[r2SCAN meta-GGA] NbV3C2 [Imma, orthorhombic]: absorption of a small sphere in water (400 to 700 nm) = 13 μm²/μm³, absorption of a small sphere in water (700 to 1350 nm) = 5.0 μm²/μm³
[r2SCAN meta-GGA] MnPtZn4 [P21/m, monoclinic]: states at the Fermi level per eV per atom of its element (Mn 3d) = 0.56, states at the Fermi level per eV per atom of its element (Pt 5d) = 0.16, states at the Fermi level per eV per atom of its element (Zn 3d) = 0.007